Relaxed structures from a DFT study of Mo on Ag's site at the 1/2⟨110⟩ edge dislocation in Ag (Fm-3m)

They can include metastable forms and reference structures, such as a clean host or a free molecule. Learned potentials proposed many of the starting structures, and made any amorphous part.

The defect in the dipole's cell (Ag743Mo, net moment 0.9 μB), relaxed in PBEsol with the first 504 atoms held:
744
Lattice="44.7243 0 0 0.0742 28.0606 2.4825 0 0 9.93" pbc="T T T"
Ag 2.851 1.278 0.74
Ag 17.828 1.309 0.727
Ag 5.831 1.37 0.713
Ag 8.823 1.406 0.7
Ag 11.834 1.407 0.698
Ag 14.84 1.382 0.706
Ag 21.371 8.113 0.733
Ag 35.686 0.871 0.828
Ag 38.652 0.923 0.821
Ag 41.619 1.02 0.801
Ag 44.594 1.149 0.772
Ag 20.813 1.187 0.76
Ag 2.205 8.219 0.763
Ag 18.615 8.267 0.823
Ag 4.942 8.344 0.886
Ag 15.89 8.344 0.969
Ag 7.666 8.354 1.034
Ag 10.408 8.318 1.119
Ag 13.159 8.323 1.093
Ag 7.291 3.689 1.427
Ag 10.323 3.689 1.405
Ag 13.361 3.683 1.412
Ag 16.388 3.652 1.448
Ag 22.384 3.413 1.539
Ag 1.283 3.509 1.516
Ag 19.396 3.549 1.497
Ag 4.277 3.631 1.471
Ag 34.165 10.188 1.512
Ag 36.99 10.206 1.524
Ag 39.812 10.262 1.542
Ag 28.304 3.215 1.581
Ag 31.247 3.175 1.585
Ag 34.188 3.17 1.587
Ag 37.128 3.201 1.586
Ag 25.353 3.294 1.567
Ag 40.073 3.27 1.574
Ag 43.03 3.377 1.551
Ag 42.62 10.367 1.566
Ag 0.684 10.513 1.605
Ag 20.121 10.562 1.635
Ag 39.712 17.345 1.584
Ag 3.462 10.659 1.667
Ag 6.243 10.733 1.748
Ag 17.342 10.686 1.708
Ag 42.49 17.479 1.653
Ag 0.55 17.631 1.697
Ag 3.353 17.748 1.724
Ag 6.171 17.817 1.743
Ag 14.646 17.824 1.748
Ag 9.02 10.729 1.817
Ag 11.79 10.718 1.832
Ag 14.562 10.723 1.789
Ag 8.997 17.844 1.758
Ag 11.822 17.844 1.761
Ag 8.808 5.973 2.09
Ag 11.844 5.965 2.076
Ag 14.892 5.957 2.115
Ag 17.975 5.896 2.209
Ag 5.738 5.956 2.161
Ag 41.464 5.625 2.344
Ag 23.972 5.651 2.331
Ag 44.409 5.737 2.311
Ag 21.005 5.773 2.288
Ag 2.676 5.865 2.253
Ag 29.819 5.511 2.363
Ag 32.726 5.492 2.366
Ag 35.631 5.503 2.367
Ag 38.542 5.545 2.361
Ag 26.904 5.562 2.354
Ag 38.371 12.588 2.378
Ag 41.173 12.672 2.41
Ag 43.964 12.809 2.443
Ag 7.437 27.154 2.445
Ag 10.408 27.176 2.444
Ag 13.383 27.163 2.445
Ag 2.026 12.96 2.481
Ag 4.818 13.067 2.527
Ag 40.976 19.775 2.482
Ag 40.269 26.726 2.541
Ag 43.249 26.849 2.509
Ag 1.503 26.981 2.479
Ag 4.472 27.089 2.455
Ag 16.354 27.112 2.452
Ag 7.614 13.105 2.576
Ag 10.404 13.104 2.605
Ag 13.193 13.098 2.594
Ag 15.985 13.076 2.55
Ag 43.745 19.926 2.555
Ag 1.839 20.052 2.575
Ag 4.688 20.14 2.578
Ag 7.549 20.188 2.581
Ag 10.413 20.203 2.584
Ag 13.275 20.193 2.583
Ag 37.287 26.649 2.564
Ag 1.36 1.215 3.238
Ag 4.34 1.331 3.207
Ag 19.32 1.252 3.226
Ag 7.325 1.394 3.187
Ag 10.328 1.41 3.181
Ag 13.339 1.399 3.183
Ag 16.335 1.353 3.197
Ag 31.307 7.837 3.17
Ag 34.17 7.833 3.171
Ag 25.595 7.933 3.179
Ag 28.447 7.867 3.174
Ag 37.033 7.854 3.174
Ag 39.893 7.911 3.177
Ag 22.768 8.042 3.195
Ag 42.737 8.008 3.181
Ag 0.821 8.142 3.21
Ag 39.749 14.986 3.238
Ag 34.2 0.86 3.31
Ag 37.169 0.891 3.308
Ag 40.134 0.966 3.295
Ag 43.105 1.082 3.269
Ag 19.987 8.192 3.252
Ag 3.578 8.291 3.299
Ag 42.539 15.107 3.282
Ag 0.601 15.26 3.319
Ag 17.251 8.322 3.375
Ag 6.304 8.363 3.445
Ag 3.395 15.386 3.351
Ag 6.198 15.457 3.383
Ag 9.004 15.478 3.409
Ag 11.808 15.476 3.415
Ag 14.612 15.46 3.395
Ag 0.195 22.325 3.434
Ag 3.134 22.431 3.405
Ag 6.052 22.502 3.391
Ag 8.961 22.537 3.387
Ag 11.866 22.54 3.388
Ag 14.774 22.515 3.392
Ag 14.527 8.338 3.522
Ag 41.941 22.197 3.485
Ag 9.034 8.334 3.572
Ag 11.785 8.315 3.603
Ag 38.895 22.092 3.571
Ag 5.781 3.67 3.93
Ag 8.806 3.692 3.894
Ag 11.843 3.686 3.887
Ag 14.876 3.675 3.91
Ag 23.871 3.349 4.037
Ag 41.549 3.32 4.047
Ag 44.516 3.442 4.017
Ag 20.892 3.481 4.002
Ag 2.778 3.575 3.977
Ag 17.894 3.609 3.955
Ag 35.578 10.193 3.999
Ag 38.402 10.228 4.015
Ag 41.218 10.309 4.035
Ag 26.83 3.249 4.058
Ag 29.776 3.19 4.066
Ag 32.718 3.168 4.068
Ag 35.658 3.181 4.069
Ag 38.599 3.23 4.064
Ag 44.016 10.436 4.065
Ag 2.073 10.59 4.115
Ag 41.101 17.405 4.104
Ag 18.733 10.634 4.151
Ag 4.852 10.708 4.189
Ag 15.952 10.715 4.233
Ag 43.88 17.557 4.16
Ag 1.949 17.695 4.195
Ag 4.76 17.789 4.216
Ag 7.584 17.835 4.234
Ag 10.41 17.846 4.244
Ag 13.234 17.837 4.239
Ag 43.327 24.556 4.23
Ag 1.575 24.684 4.197
Ag 4.529 24.784 4.176
Ag 7.472 24.844 4.168
Ag 16.298 24.805 4.175
Ag 10.412 24.866 4.168
Ag 13.353 24.854 4.169
Ag 7.633 10.738 4.27
Ag 10.406 10.721 4.314
Ag 13.175 10.72 4.3
Ag 40.337 24.427 4.273
Ag 16.433 5.937 4.64
Ag 7.278 5.972 4.6
Ag 10.327 5.968 4.559
Ag 13.363 5.963 4.571
Ag 19.499 5.839 4.736
Ag 4.199 5.92 4.693
Ag 28.363 5.532 4.842
Ag 31.273 5.498 4.847
Ag 34.178 5.494 4.849
Ag 37.086 5.52 4.848
Ag 25.441 5.602 4.827
Ag 40.001 5.581 4.837
Ag 22.495 5.708 4.795
Ag 42.932 5.678 4.812
Ag 1.173 5.801 4.769
Ag 36.968 12.568 4.845
Ag 39.773 12.623 4.877
Ag 42.57 12.736 4.909
Ag 0.633 12.886 4.944
Ag 39.609 19.711 4.902
Ag 2.988 27.04 4.948
Ag 5.954 27.127 4.931
Ag 14.869 27.143 4.93
Ag 17.839 27.069 4.942
Ag 8.922 27.17 4.926
Ag 11.896 27.174 4.927
Ag 3.421 13.022 4.986
Ag 17.383 13.045 5.007
Ag 6.216 13.094 5.035
Ag 42.354 19.851 5.01
Ag 38.779 26.68 5.037
Ag 41.759 26.784 5.008
Ag 44.739 26.916 4.976
Ag 9.01 13.107 5.078
Ag 11.798 13.101 5.087
Ag 14.588 13.092 5.058
Ag 0.425 19.994 5.052
Ag 3.261 20.101 5.06
Ag 6.118 20.168 5.062
Ag 8.981 20.199 5.065
Ag 11.844 20.201 5.067
Ag 14.705 20.178 5.064
Ag 44.594 1.149 5.736
Ag 20.813 1.187 5.725
Ag 2.851 1.278 5.705
Ag 17.828 1.309 5.692
Ag 5.831 1.37 5.678
Ag 8.823 1.406 5.665
Ag 11.834 1.407 5.663
Ag 14.84 1.382 5.671
Ag 29.877 7.848 5.654
Ag 32.739 7.832 5.652
Ag 35.602 7.84 5.655
Ag 27.019 7.895 5.659
Ag 38.464 7.878 5.658
Ag 24.177 7.982 5.667
Ag 41.318 7.954 5.66
Ag 21.371 8.113 5.698
Ag 44.147 8.07 5.673
Ag 2.206 8.219 5.728
Ag 38.352 14.95 5.695
Ag 41.145 15.039 5.744
Ag 35.686 0.87 5.793
Ag 38.651 0.923 5.786
Ag 41.619 1.02 5.766
Ag 18.615 8.267 5.788
Ag 43.932 15.184 5.784
Ag 1.997 15.329 5.818
Ag 4.796 15.429 5.849
Ag 4.942 8.344 5.851
Ag 15.89 8.344 5.934
Ag 16.013 15.44 5.86
Ag 7.601 15.472 5.88
Ag 10.407 15.479 5.898
Ag 13.21 15.471 5.89
Ag 43.437 22.262 5.939
Ag 1.668 22.382 5.9
Ag 4.594 22.471 5.879
Ag 7.507 22.523 5.871
Ag 10.414 22.542 5.87
Ag 13.32 22.531 5.872
Ag 7.666 8.354 5.999
Ag 40.428 22.137 6.005
Ag 10.408 8.318 6.084
Ag 13.159 8.323 6.058
Ag 4.277 3.631 6.436
Ag 7.291 3.689 6.392
Ag 10.324 3.689 6.37
Ag 13.361 3.683 6.378
Ag 16.388 3.652 6.413
Ag 28.304 3.215 6.546
Ag 25.353 3.294 6.532
Ag 40.073 3.27 6.54
Ag 22.384 3.413 6.504
Ag 43.03 3.377 6.516
Ag 1.283 3.509 6.481
Ag 19.396 3.549 6.462
Ag 34.165 10.188 6.477
Ag 36.99 10.206 6.489
Ag 39.812 10.262 6.507
Ag 42.62 10.367 6.531
Ag 39.712 17.345 6.549
Ag 31.247 3.175 6.55
Ag 34.188 3.17 6.552
Ag 37.128 3.201 6.55
Ag 0.684 10.512 6.57
Ag 20.121 10.562 6.6
Ag 3.462 10.659 6.632
Ag 42.49 17.479 6.618
Ag 8.942 24.859 6.65
Ag 6.243 10.733 6.713
Ag 17.343 10.687 6.673
Ag 0.55 17.631 6.662
Ag 3.353 17.748 6.689
Ag 6.171 17.817 6.708
Ag 8.997 17.844 6.723
Ag 11.822 17.844 6.725
Ag 14.646 17.824 6.713
Ag 41.834 24.489 6.733
Ag 0.092 24.622 6.695
Ag 3.054 24.738 6.667
Ag 6.001 24.819 6.653
Ag 14.825 24.834 6.654
Ag 11.883 24.864 6.651
Ag 9.02 10.73 6.781
Ag 11.79 10.718 6.797
Ag 14.563 10.723 6.754
Ag 38.835 24.379 6.779
Ag 11.843 5.965 7.041
Ag 5.738 5.956 7.126
Ag 8.807 5.973 7.055
Ag 14.893 5.957 7.08
Ag 2.676 5.865 7.218
Ag 17.974 5.896 7.174
Ag 29.819 5.511 7.328
Ag 32.726 5.492 7.331
Ag 35.631 5.503 7.332
Ag 38.542 5.546 7.326
Ag 26.904 5.562 7.319
Ag 41.464 5.625 7.309
Ag 23.972 5.651 7.296
Ag 44.409 5.737 7.276
Ag 21.005 5.773 7.252
Ag 38.371 12.589 7.343
Ag 41.173 12.673 7.375
Ag 43.964 12.809 7.408
Ag 2.026 12.96 7.446
Ag 40.976 19.775 7.447
Ag 1.503 26.981 7.444
Ag 4.472 27.089 7.42
Ag 16.354 27.112 7.416
Ag 7.437 27.154 7.41
Ag 10.408 27.176 7.409
Ag 13.383 27.163 7.411
Ag 4.818 13.067 7.492
Ag 7.614 13.105 7.541
Ag 15.985 13.076 7.515
Ag 43.745 19.926 7.52
Ag 1.839 20.052 7.54
Ag 4.688 20.14 7.543
Ag 7.549 20.188 7.546
Ag 10.413 20.203 7.549
Ag 13.275 20.193 7.548
Ag 37.287 26.649 7.529
Ag 40.269 26.726 7.506
Ag 43.249 26.849 7.474
Ag 10.404 13.104 7.57
Ag 13.192 13.098 7.559
Ag 10.327 1.41 8.146
Ag 13.339 1.398 8.148
Ag 31.307 7.837 8.135
Ag 34.17 7.833 8.136
Ag 25.595 7.933 8.144
Ag 28.447 7.867 8.139
Ag 37.033 7.854 8.139
Ag 39.893 7.911 8.141
Ag 42.737 8.008 8.146
Ag 43.105 1.082 8.234
Ag 1.36 1.215 8.203
Ag 4.34 1.331 8.172
Ag 19.32 1.252 8.191
Ag 7.325 1.394 8.152
Ag 16.335 1.353 8.162
Ag 22.768 8.043 8.16
Ag 0.821 8.142 8.175
Ag 19.987 8.192 8.217
Ag 39.749 14.986 8.203
Ag 42.539 15.107 8.247
Ag 34.2 0.86 8.275
Ag 37.169 0.891 8.273
Ag 40.134 0.966 8.26
Ag 3.578 8.291 8.264
Ag 17.251 8.322 8.34
Ag 0.601 15.26 8.284
Ag 3.395 15.386 8.316
Ag 6.198 15.457 8.348
Ag 6.304 8.363 8.41
Ag 9.004 15.478 8.374
Ag 11.808 15.476 8.38
Ag 14.612 15.46 8.36
Ag 41.941 22.198 8.45
Ag 0.196 22.325 8.399
Ag 3.134 22.43 8.37
Ag 6.052 22.502 8.356
Ag 8.961 22.537 8.352
Ag 11.866 22.54 8.353
Ag 14.774 22.515 8.357
Ag 9.034 8.333 8.537
Ag 14.527 8.338 8.487
Ag 38.895 22.092 8.536
Ag 11.785 8.315 8.568
Ag 2.778 3.575 8.942
Ag 17.894 3.609 8.92
Ag 5.782 3.67 8.895
Ag 8.805 3.692 8.86
Ag 11.843 3.686 8.852
Ag 14.877 3.675 8.874
Ag 26.83 3.249 9.023
Ag 29.776 3.19 9.031
Ag 32.718 3.168 9.033
Ag 35.658 3.181 9.034
Ag 38.599 3.23 9.029
Ag 23.871 3.349 9.002
Ag 41.55 3.319 9.012
Ag 44.516 3.442 8.982
Ag 20.893 3.481 8.967
Ag 35.578 10.193 8.964
Ag 38.402 10.228 8.98
Ag 41.218 10.309 9
Ag 44.016 10.436 9.03
Ag 2.073 10.59 9.08
Ag 18.732 10.634 9.116
Ag 41.101 17.405 9.068
Ag 43.88 17.557 9.124
Ag 4.529 24.783 9.141
Ag 7.472 24.844 9.133
Ag 16.298 24.805 9.14
Ag 10.413 24.866 9.133
Ag 13.353 24.854 9.134
Ag 4.852 10.708 9.154
Ag 7.633 10.737 9.235
Ag 15.952 10.715 9.198
Ag 1.949 17.695 9.159
Ag 4.761 17.789 9.18
Ag 7.584 17.835 9.198
Ag 10.41 17.847 9.208
Ag 13.234 17.837 9.203
Ag 40.337 24.427 9.238
Ag 43.327 24.556 9.195
Ag 1.575 24.684 9.162
Ag 10.405 10.721 9.279
Ag 13.175 10.721 9.265
Ag 10.328 5.968 9.524
Ag 13.363 5.963 9.535
Ag 16.434 5.937 9.606
Ag 7.278 5.973 9.566
Ag 1.173 5.801 9.734
Ag 19.5 5.839 9.701
Ag 4.199 5.92 9.658
Ag 28.363 5.532 9.807
Ag 31.273 5.498 9.812
Ag 34.178 5.494 9.814
Ag 37.086 5.52 9.813
Ag 25.441 5.602 9.792
Ag 40.001 5.581 9.802
Ag 22.495 5.708 9.76
Ag 42.932 5.678 9.777
Ag 36.968 12.568 9.81
Ag 39.773 12.623 9.842
Ag 42.57 12.736 9.874
Ag 0.633 12.886 9.909
Ag 39.609 19.711 9.866
Ag 44.739 26.916 9.94
Ag 2.988 27.04 9.912
Ag 5.954 27.127 9.895
Ag 14.869 27.143 9.894
Ag 17.839 27.069 9.906
Ag 8.921 27.17 9.89
Ag 11.896 27.174 9.892
Ag 3.421 13.022 9.951
Ag 17.383 13.045 9.972
Ag 6.216 13.094 10
Ag 9.01 13.106 10.043
Ag 14.588 13.092 10.023
Ag 42.354 19.851 9.974
Ag 0.425 19.994 10.016
Ag 3.261 20.101 10.024
Ag 6.118 20.168 10.026
Ag 8.981 20.199 10.029
Ag 11.844 20.201 10.031
Ag 14.705 20.178 10.028
Ag 38.779 26.68 10.001
Ag 41.759 26.784 9.972
Ag 11.798 13.101 10.052
Ag 29.877 7.848 10.619
Ag 32.739 7.832 10.617
Ag 35.602 7.84 10.62
Ag 27.019 7.895 10.624
Ag 38.464 7.878 10.623
Ag 24.177 7.982 10.632
Ag 41.318 7.954 10.625
Ag 44.147 8.07 10.638
Ag 38.352 14.95 10.66
Ag 41.145 15.039 10.708
Ag 43.932 15.184 10.748
Ag 1.997 15.329 10.782
Ag 4.796 15.429 10.813
Ag 16.014 15.439 10.824
Ag 7.601 15.472 10.844
Ag 4.595 22.471 10.843
Ag 7.507 22.523 10.835
Ag 10.414 22.542 10.834
Ag 13.32 22.531 10.836
Ag 10.406 15.479 10.862
Ag 13.21 15.471 10.854
Ag 43.437 22.262 10.903
Ag 1.668 22.382 10.864
Ag 40.428 22.137 10.969
Ag 3.054 24.739 11.631
Ag 6.002 24.819 11.617
Ag 14.825 24.834 11.618
Ag 8.943 24.859 11.614
Ag 11.883 24.864 11.615
Ag 38.835 24.379 11.743
Ag 41.834 24.489 11.697
Ag 0.092 24.622 11.659
Ag 26.767 0.943 0.816
Ag 29.738 0.88 0.826
Ag 32.712 0.856 0.827
Ag 23.795 1.052 0.792
Ag 28.516 10.223 1.528
Ag 31.339 10.192 1.515
Ag 25.702 10.291 1.552
Ag 22.904 10.408 1.586
Ag 25.846 17.402 1.589
Ag 23.061 17.517 1.654
Ag 20.274 17.666 1.699
Ag 17.467 17.769 1.727
Ag 30.044 19.69 2.216
Ag 32.795 19.714 2.153
Ag 35.533 19.693 2.205
Ag 32.762 12.554 2.339
Ag 35.566 12.557 2.349
Ag 38.254 19.675 2.345
Ag 27.154 12.615 2.386
Ag 29.957 12.57 2.353
Ag 24.357 12.713 2.42
Mo 27.328 19.705 2.367
Ag 21.568 12.853 2.458
Ag 18.779 12.996 2.5
Ag 24.589 19.812 2.485
Ag 25.288 26.753 2.535
Ag 22.302 26.886 2.501
Ag 19.324 27.015 2.47
Ag 21.8 19.96 2.552
Ag 18.981 20.079 2.575
Ag 16.132 20.155 2.579
Ag 31.27 26.624 2.572
Ag 34.284 26.622 2.571
Ag 28.275 26.666 2.561
Ag 31.375 14.931 3.153
Ag 34.164 14.926 3.155
Ag 36.955 14.931 3.186
Ag 25.789 15.023 3.242
Ag 28.582 14.952 3.192
Ag 28.253 0.909 3.303
Ag 31.225 0.863 3.309
Ag 25.283 0.994 3.287
Ag 22.301 1.121 3.261
Ag 23 15.148 3.287
Ag 20.211 15.297 3.327
Ag 17.415 15.406 3.359
Ag 20.63 22.356 3.426
Ag 17.693 22.454 3.403
Ag 23.604 22.232 3.478
Ag 26.634 22.109 3.556
Ag 29.678 22.054 3.624
Ag 32.764 22.066 3.675
Ag 35.813 22.062 3.658
Ag 32.776 17.313 3.922
Ag 29.927 10.205 4.002
Ag 32.753 10.186 3.993
Ag 24.301 10.344 4.049
Ag 27.108 10.251 4.022
Ag 30.008 17.305 3.955
Ag 35.547 17.299 3.951
Ag 38.324 17.309 4.025
Ag 27.227 17.351 4.015
Ag 21.51 10.482 4.09
Ag 24.444 17.441 4.108
Ag 21.667 17.596 4.162
Ag 18.87 17.723 4.196
Ag 16.057 17.801 4.221
Ag 22.225 24.59 4.221
Ag 19.253 24.714 4.191
Ag 31.235 24.33 4.336
Ag 34.293 24.342 4.344
Ag 28.218 24.369 4.315
Ag 37.327 24.351 4.318
Ag 25.211 24.466 4.272
Ag 31.405 19.713 4.648
Ag 34.153 19.711 4.649
Ag 36.887 19.674 4.75
Ag 31.36 12.557 4.825
Ag 34.163 12.554 4.824
Ag 28.676 19.684 4.767
Ag 28.556 12.586 4.851
Ag 25.755 12.655 4.886
Ag 22.961 12.775 4.922
Ag 25.965 19.747 4.894
Ag 20.175 12.931 4.961
Ag 23.205 19.887 5.003
Ag 26.781 26.703 5.033
Ag 23.792 26.824 5.002
Ag 20.814 26.951 4.967
Ag 20.406 20.025 5.053
Ag 17.565 20.122 5.059
Ag 29.771 26.639 5.05
Ag 32.775 26.618 5.052
Ag 35.788 26.631 5.051
Ag 32.768 14.931 5.631
Ag 35.558 14.927 5.649
Ag 29.979 14.937 5.651
Ag 27.185 14.976 5.698
Ag 24.394 15.076 5.747
Ag 26.768 0.945 5.783
Ag 29.738 0.882 5.791
Ag 32.712 0.858 5.792
Ag 23.793 1.055 5.758
Ag 21.608 15.227 5.79
Ag 18.815 15.36 5.825
Ag 22.108 22.296 5.93
Ag 19.156 22.41 5.895
Ag 16.231 22.488 5.877
Ag 25.117 22.168 5.999
Ag 28.186 22.084 6.095
Ag 31.24 22.067 6.148
Ag 37.351 22.067 6.102
Ag 34.284 22.064 6.155
Ag 31.389 17.312 6.414
Ag 34.159 17.309 6.411
Ag 28.517 10.221 6.493
Ag 31.34 10.192 6.479
Ag 25.702 10.289 6.517
Ag 28.614 17.312 6.467
Ag 36.932 17.297 6.467
Ag 25.837 17.38 6.546
Ag 22.903 10.407 6.551
Ag 23.059 17.518 6.62
Ag 20.271 17.665 6.664
Ag 17.465 17.768 6.692
Ag 23.715 24.521 6.725
Ag 20.734 24.656 6.688
Ag 17.773 24.765 6.663
Ag 29.733 24.35 6.814
Ag 32.77 24.344 6.828
Ag 35.81 24.342 6.817
Ag 26.715 24.403 6.775
Ag 32.774 19.719 7.116
Ag 30.039 19.692 7.19
Ag 35.523 19.693 7.169
Ag 29.957 12.568 7.318
Ag 32.76 12.557 7.303
Ag 35.566 12.557 7.315
Ag 27.313 19.695 7.327
Ag 38.248 19.676 7.309
Ag 27.154 12.608 7.351
Ag 24.357 12.709 7.385
Ag 21.569 12.855 7.423
Ag 24.58 19.807 7.447
Ag 19.325 27.015 7.436
Ag 18.78 12.996 7.465
Ag 21.813 19.962 7.52
Ag 18.987 20.079 7.538
Ag 16.137 20.155 7.545
Ag 31.271 26.627 7.536
Ag 34.284 26.624 7.535
Ag 28.273 26.671 7.522
Ag 25.287 26.758 7.499
Ag 22.306 26.883 7.467
Ag 31.374 14.932 8.121
Ag 34.163 14.928 8.116
Ag 22.303 1.119 8.225
Ag 28.582 14.95 8.155
Ag 36.954 14.933 8.153
Ag 25.789 15.017 8.205
Ag 28.252 0.906 8.27
Ag 31.224 0.862 8.276
Ag 25.283 0.992 8.253
Ag 23 15.147 8.255
Ag 20.213 15.299 8.289
Ag 17.416 15.407 8.326
Ag 23.606 22.23 8.442
Ag 20.63 22.358 8.394
Ag 17.691 22.454 8.366
Ag 26.634 22.115 8.519
Ag 29.717 22.066 8.615
Ag 32.767 22.068 8.643
Ag 35.812 22.062 8.619
Ag 30.002 17.307 8.918
Ag 32.776 17.312 8.886
Ag 35.545 17.3 8.915
Ag 27.107 10.248 8.988
Ag 29.926 10.203 8.967
Ag 32.753 10.187 8.957
Ag 24.301 10.343 9.015
Ag 27.225 17.329 8.989
Ag 38.322 17.309 8.99
Ag 21.51 10.482 9.054
Ag 24.447 17.44 9.07
Ag 21.667 17.596 9.126
Ag 18.87 17.723 9.162
Ag 16.057 17.801 9.185
Ag 25.211 24.459 9.233
Ag 22.224 24.589 9.187
Ag 19.251 24.715 9.157
Ag 31.25 24.345 9.308
Ag 34.292 24.342 9.311
Ag 28.223 24.372 9.271
Ag 37.327 24.351 9.282
Ag 31.405 19.709 9.626
Ag 34.151 19.712 9.607
Ag 36.886 19.675 9.716
Ag 28.555 12.585 9.815
Ag 31.361 12.554 9.79
Ag 34.163 12.555 9.788
Ag 25.755 12.656 9.85
Ag 28.664 19.679 9.753
Ag 22.96 12.774 9.887
Ag 20.175 12.932 9.925
Ag 25.952 19.74 9.887
Ag 20.815 26.951 9.932
Ag 23.203 19.888 9.98
Ag 20.404 20.026 10.012
Ag 17.565 20.122 10.025
Ag 29.769 26.642 10.013
Ag 32.779 26.623 10.02
Ag 35.789 26.63 10.016
Ag 26.78 26.701 9.997
Ag 23.794 26.82 9.966
Ag 29.978 14.935 10.616
Ag 32.768 14.929 10.596
Ag 35.556 14.928 10.614
Ag 27.185 14.977 10.665
Ag 24.396 15.079 10.714
Ag 21.608 15.225 10.755
Ag 18.817 15.361 10.79
Ag 16.23 22.488 10.843
Ag 22.113 22.297 10.898
Ag 19.154 22.41 10.859
Ag 28.147 22.071 11.044
Ag 25.13 22.165 10.97
Ag 31.247 22.067 11.116
Ag 34.288 22.064 11.123
Ag 37.35 22.067 11.068
Ag 28.611 17.325 11.439
Ag 31.388 17.309 11.376
Ag 34.158 17.308 11.377
Ag 36.931 17.297 11.431
Ag 17.772 24.765 11.629
Ag 26.718 24.404 11.74
Ag 23.716 24.523 11.689
Ag 20.733 24.657 11.651
Ag 29.727 24.346 11.77
Ag 32.768 24.342 11.796
Ag 35.813 24.342 11.783
